- FeOCl (#59), double counting: following, kelvin: 600: PBEsol+DMFT at 600 K, paramagnetic paramagnetic DFT+DMFT gap 4.0 eV, largest dynamically screened local magnetic moment along a single axis in the paramagnetic phase (DMFT) 4.7 μ_B, largest DMFT instantaneous local moment m_inst along the spin quantisation axis 4.74 μ_B [expt.: FeOCl (Pmmn): band gap = 1.9 eV]
- BaCoWO6 (#149), double counting: following, kelvin: 600: PBEsol+DMFT at 600 K, paramagnetic paramagnetic DFT+DMFT gap 0.5 eV, largest dynamically screened local magnetic moment along a single axis in the paramagnetic phase (DMFT) 1.0 μ_B, largest DMFT instantaneous local moment m_inst along the spin quantisation axis 1.54 μ_B
- LiMnGa2O5 (C2/m), double counting: following, kelvin: 600: PBEsol+DMFT at 600 K, paramagnetic paramagnetic DFT+DMFT gap 2.0 eV, largest dynamically screened local magnetic moment along a single axis in the paramagnetic phase (DMFT) 3.9 μ_B, largest DMFT instantaneous local moment m_inst along the spin quantisation axis 3.99 μ_B
- CsAgCoTe2 (#66), double counting: following, kelvin: 600: PBEsol+DMFT at 600 K, paramagnetic paramagnetic DFT+DMFT gap 1.7 eV, largest dynamically screened local magnetic moment along a single axis in the paramagnetic phase (DMFT) 2.8 μ_B, largest DMFT instantaneous local moment m_inst along the spin quantisation axis 2.85 μ_B
- Cr2SeCl8 (#12), double counting: following, kelvin: 600: PBEsol+DMFT at 600 K, paramagnetic paramagnetic DFT+DMFT gap 1.6 eV, largest dynamically screened local magnetic moment along a single axis in the paramagnetic phase (DMFT) 3.0 μ_B, largest DMFT instantaneous local moment m_inst along the spin quantisation axis 3.22 μ_B
- Ni9Al2O12 (#12), double counting: following, kelvin: 600: PBEsol+DMFT at 600 K, paramagnetic paramagnetic DFT+DMFT gap 4.7 eV, largest dynamically screened local magnetic moment along a single axis in the paramagnetic phase (DMFT) 1.9 μ_B, largest DMFT instantaneous local moment m_inst along the spin quantisation axis 1.91 μ_B
- Na2NiS2 (Ibam), double counting: following, kelvin: 600: PBEsol+DMFT at 600 K, paramagnetic paramagnetic DFT+DMFT gap 0.0 eV, m*/m_DFT from DMFT 1.7, DMFT electronic specific heat coefficient per formula unit 21.8 mJ/(mol K²), largest dynamically screened local magnetic moment along a single axis in the paramagnetic phase (DMFT) 0.5 μ_B, largest DMFT instantaneous local moment m_inst along the spin quantisation axis 1.14 μ_B
- MnB2O4 (#4), double counting: following, kelvin: 600: PBEsol+DMFT at 600 K, paramagnetic paramagnetic DFT+DMFT gap 6.2 eV, largest dynamically screened local magnetic moment along a single axis in the paramagnetic phase (DMFT) 4.9 μ_B, largest DMFT instantaneous local moment m_inst along the spin quantisation axis 4.89 μ_B
- CrVO3 (#13), double counting: following, kelvin: 600: PBEsol+DMFT at 600 K, paramagnetic paramagnetic DFT+DMFT gap 0.7 eV, largest dynamically screened local magnetic moment along a single axis in the paramagnetic phase (DMFT) 2.9 μ_B, largest DMFT instantaneous local moment m_inst along the spin quantisation axis 3.03 μ_B
- BeCoSiO4 (I212121), double counting: following, kelvin: 600: PBEsol+DMFT at 600 K, paramagnetic paramagnetic DFT+DMFT gap 4.8 eV, largest dynamically screened local magnetic moment along a single axis in the paramagnetic phase (DMFT) 2.9 μ_B, largest DMFT instantaneous local moment m_inst along the spin quantisation axis 2.90 μ_B
- Sr2MnTiO6 (#225), double counting: following, kelvin: 600: PBEsol+DMFT at 600 K, paramagnetic paramagnetic DFT+DMFT gap 2.5 eV, largest dynamically screened local magnetic moment along a single axis in the paramagnetic phase (DMFT) 2.9 μ_B, largest DMFT instantaneous local moment m_inst along the spin quantisation axis 3.13 μ_B
- Na2CoSiO4 (Pc), double counting: following, kelvin: 600: PBEsol+DMFT at 600 K, paramagnetic paramagnetic DFT+DMFT gap 4.6 eV, largest dynamically screened local magnetic moment along a single axis in the paramagnetic phase (DMFT) 2.9 μ_B, largest DMFT instantaneous local moment m_inst along the spin quantisation axis 2.89 μ_B
- CoAs2O6 (#162), double counting: following, kelvin: 600: PBEsol+DMFT at 600 K, paramagnetic paramagnetic DFT+DMFT gap 2.7 eV, largest dynamically screened local magnetic moment along a single axis in the paramagnetic phase (DMFT) 2.9 μ_B, largest DMFT instantaneous local moment m_inst along the spin quantisation axis 2.91 μ_B
- Mn4O7 (#2), double counting: following, kelvin: 600: PBEsol+DMFT at 600 K, paramagnetic paramagnetic DFT+DMFT gap 0.9 eV, largest dynamically screened local magnetic moment along a single axis in the paramagnetic phase (DMFT) 3.9 μ_B, largest DMFT instantaneous local moment m_inst along the spin quantisation axis 3.95 μ_B
- Li2CoTeO6 (#1), double counting: following, kelvin: 600: PBEsol+DMFT at 600 K, paramagnetic paramagnetic DFT+DMFT gap 0.7 eV, largest dynamically screened local magnetic moment along a single axis in the paramagnetic phase (DMFT) 1.0 μ_B, largest DMFT instantaneous local moment m_inst along the spin quantisation axis 1.54 μ_B
- LaFeO4 (I41/amd), double counting: following, kelvin: 600: PBEsol+DMFT at 600 K, paramagnetic paramagnetic DFT+DMFT gap 0.5 eV, largest dynamically screened local magnetic moment along a single axis in the paramagnetic phase (DMFT) 2.7 μ_B, largest DMFT instantaneous local moment m_inst along the spin quantisation axis 3.01 μ_B